Calculated properties

crystal & system & functional & remark & shortest O-Zn bond length between adsorbate and surface [angstrom] & shortest H···acceptor distance in an O-H···O hydrogen bond from the adsorbate [angstrom] & maximum change in O–H bond length upon adsorption [angstrom] \\
\hline
H₂O on hydroxylated wurtzite ZnO(0001) (5.6 bridging OH/nm²) & not dissociated, surface concentration 0.92E14 cm-2 & r2SCAN+rVV10 & the slab has an unscreened polarization field; a bond of the surface opens & 2.02 & 1.60 & 0.056 \\